crystal; case; theory; remark; electron affinity (EA) based on the bulk conduction band edge, averaged over the top and bottom surfaces [eV]
freestanding HfO2 membrane with (001) faces and 4 cation layers, derived from the centrosymmetric Pbcn polymorph; bare slab, Miller indices for a 4.9 × 5.7 × 5.2 Å cell; r²SCAN+rVV10; "not checked against measurements; the k-mesh can miss a band edge"; 2.32
substrate-free ZrO2 film with a thickness of 8 cation layers, cut parallel to the (110) plane of the polar Pca21 crystal; c as the polar axis, unpassivated; r²SCAN+rVV10; "not checked against measurements; the k-mesh can miss a band edge"; 1.72
substrate-free Hf0.5Zr0.5O2 film with a thickness of 4 cation layers, cut parallel to the (010) plane of the polar Pca21 crystal; polar along c, Hf and Zr ordered in alternate layers, after adsorption of 2 H2O on each face of the 27 Å² cell; HSE06 on r²SCAN+rVV10 geometries; "not checked against measurements; sensitive to the arrangement of H; the k-mesh can miss a band edge"; 2.08